Calculated properties

La2PSb (space group P4/mmm) / TM / calculated bandgap 0.00 eV
TlCdAsCl<sub>6</sub> (space group P312) / r2SCAN / electron band mass 1.46 m_0
Ca3In2O6 (space group I4/mmm) / vdW-DF2 / volume 15.6 Å³ per atom
NiAgCu3 (space group Imm2), +1.5% biaxial strain in the (001) plane / PBEsol / lowest optical-branch frequency at the BZ center (negative for an imaginary mode) 99.65 cm^-1
AgF (space group P6<sub>3</sub>/mmc), under biaxial strain of -2.4% in the (0001) plane / LAK / E<sub>strain</sub> 3.336 meV per atom / average in-plane stress (σ<sub>xx</sub> + σ<sub>yy</sub>)/2 (tensile > 0) -1.162 GPa
ordered Hg<sub>0.25</sub>Cd<sub>0.75</sub>Se<sub>0.25</sub>Te<sub>0.75</sub> (space group R3m) / CAM-B3LYP / volume 33.9 Å³ per atom
ScCo<sub>2</sub>Sn (space group Fm-3m) / HSE06 (remark: doubtful) / enthalpy of formation -0.52 eV atom⁻¹
Sc<sub>5</sub>InN<sub>6</sub> (space group P2/m) / r2SCAN / enthalpy of formation -1.80 eV atom⁻¹